Task: estimate the r²SCAN result for YMoGe (Pnma, orthorhombic).
Answer: plasma frequency 2.93 eV, rms Fermi velocity 3.89 ×10⁵ m/s, resistivity times mean free path 22.9 ×10⁻¹⁶ Ω m², lowest plasma frequency 2.34 eV, highest plasma frequency 3.65 eV and resistivity times mean free path along best axis 14.6 ×10⁻¹⁶ Ω m²